r²SCAN+rVV10 predicts that Pt substituting for Au in Rb₂AuBi in Cmcm, orthorhombic (substitution level 1/8) has a total spin moment per cell of 1 μ_B and a largest single-site spin moment (m_max) of 0.273 μ_B. DFT (LDA) predicts that Cu substituting for Mn in a sheet of Ca₂MnI₆ (substitution level 1/4) has a total spin moment per cell of 16 μ_B and a largest single-site spin moment (m_max) of 4.758 μ_B. hybrid DFT (HSE06) predicts that La substituting for Eu in CsEuF3 in Pm-3m (1 in 8) has a total spin moment per cell of 49.31 μ_B and a largest single-site spin moment (m_max) of 6.841 μ_B. vdW-DF-cx predicts that Ga substituting for Zn (site 3 of 6) in ordered Mg₀.₂₅Zn₀.₇₅S₀.₆₂₅Se₀.₃₇₅ in P3m1, trigonal (substitution level 1/18) (remark: doubtful: the moment doesn't fit the electron count, so bands are partly filled on this k-mesh) has a total spin moment per cell of 0.875 μ_B and a largest single-site spin moment (m_max) of 0.240 μ_B. DFT (PBEsol) predicts that P substituting for S in LiTlSSe in C2 (1 in 10) has a total spin moment per cell of 1 μ_B and a largest single-site spin moment (m_max) of 0.460 μ_B. DFT (r2SCAN) gives the neutral Na vacancy in NaMg₂AlS₄ in I-42m, tetragonal (64 atoms/cell) a total spin moment per cell of 1 μ_B and a largest single-site spin moment (m_max) of 0.133 μ_B. DFT (r2SCAN) gives the neutral Ru self-interstitial in BaRuSbO₆ in P312, trigonal (27 atoms/cell) a total spin moment per cell of 7.001 μ_B and a largest single-site spin moment (m_max) of 1.657 μ_B. r²SCAN+D3(BJ) gives the neutral Zn vacancy (site 6 of 7) in ordered Mg₀.₁₂₅Zn₀.₈₇₅S₀.₈₇₅Te₀.₁₂₅ in P1, triclinic (32 atoms/cell) (remark: doubtful: the moment doesn't fit the electron count, so bands are partly filled on this k-mesh) a total spin moment per cell of 1.111 μ_B and a largest single-site spin moment (m_max) of 0.332 μ_B. TPSS gives Zr substituting for Ru in RuAl₂ in I4/mmm, tetragonal (substitution level 1/9) (remark: doubtful: the moment doesn't fit the electron count, so bands are partly filled on this k-mesh) a total spin moment per cell of 0.721 μ_B and a largest single-site spin moment (m_max) of 0.242 μ_B. rVV10 predicts that Mo substituting for Bi (site 2 of 3) in Bi₃Te₂Se in P-3m1, trigonal (substitution level 1/18) has a total spin moment per cell of 3 μ_B and a largest single-site spin moment (m_max) of 2.250 μ_B. r²SCAN+rVV10 gives Al substituting for Mn (8-fold site) in La₃Mn₂Sb₃O₁₄ in R-3m, rhombohedral (substitution level 1/4) (remark: doubtful: the moment doesn't fit the electron count, so bands are partly filled on this k-mesh) a total spin moment per cell of 14.37 μ_B and a largest single-site spin moment (m_max) of 4.390 μ_B. rVV10 gives neutral antisite Al on the Se sublattice in AlSeAt in C2/m, monoclinic (36 atoms/cell) a total spin moment per cell of 1 μ_B and a largest single-site spin moment (m_max) of 0.154 μ_B. TM gives Fe substituting for Ge in chalcopyrite ZnGeAs₂ in I-42d, tetragonal (substitution level 1/8) a total spin moment per cell of 4 μ_B and a largest single-site spin moment (m_max) of 3.149 μ_B. DFT (r2SCAN) gives the neutral I vacancy (next to 3 K and 3 Rb) in RbK₂I₃ in P-3m1, trigonal (24 atoms/cell) a total spin moment per cell of 1 μ_B and a largest single-site spin moment (m_max) of 0.028 μ_B. PBEsol+SOC gives Nb substituting for Sn in rock-salt SnSe in Fm-3m (6.25% Nb) (remark: doubtful: the moment doesn't fit the electron count, so bands are partly filled on this k-mesh) a total spin moment per cell of 2.152 μ_B, a largest single-site spin moment (m_max) of 1.544 μ_B and a largest magnitude of the atomic orbital moment μL of 0.228 μ_B. r²SCAN+D3(BJ) gives a neutral Cu interstitial in VCl3 in P-31m (24-atom cell) a total spin moment per cell of 13 μ_B and a largest single-site spin moment (m_max) of 1.957 μ_B. SCAN+rVV10 predicts that a neutral As vacancy (site 6 of 7) in Ga3Al4As7 in Cm (28-atom cell) (remark: doubtful) has a total spin moment per cell of 0.481 μ_B and a largest single-site spin moment (m_max) of 0.054 μ_B. DFT (PBEsol) gives Cr substituting for Ta in M-type GdTaO₄ in C2/c, monoclinic (substitution level 1/4) a total spin moment per cell of 29 μ_B and a largest single-site spin moment (m_max) of 6.886 μ_B. DFT (r2SCAN) predicts that Ta substituting for V (site 2 of 2) in V4MnIr5 in P4/mmm (12.5% Ta) (remark: doubtful) has a total spin moment per cell of 13.72 μ_B and a largest single-site spin moment (m_max) of 3.651 μ_B. LDA+U gives Pd substituting for Mg in MgO in Fm-3m (1 in 27) a total spin moment per cell of 2 μ_B and a largest single-site spin moment (m_max) of 1.173 μ_B. mBEEF gives Ni substituting for Cr in RbMgCrF₆ in P312, trigonal (substitution level 1/6) (remark: doubtful: the moment doesn't fit the electron count, so bands are partly filled on this k-mesh) a total spin moment per cell of 16.66 μ_B and a largest single-site spin moment (m_max) of 2.849 μ_B. DFT (r2SCAN) gives the neutral Ni vacancy in K₂NiBr₅ in I4mm, tetragonal (32 atoms/cell) a total spin moment per cell of 4 μ_B and a largest single-site spin moment (m_max) of 1.287 μ_B. rVV10 predicts that a neutral Ti-on-I antisite in TiBr2I in Ama2 (32-atom cell) (remark: doubtful) has a total spin moment per cell of 3.046 μ_B. DFT (r2SCAN) predicts that S substituting for O (next to 2 Cr, 1 Sc and 1 Zn) in ScZnCrO₄ in Imma, orthorhombic (substitution level 1/16) has a total spin moment per cell of 0.000 μ_B and a largest single-site spin moment (m_max) of 2.802 μ_B.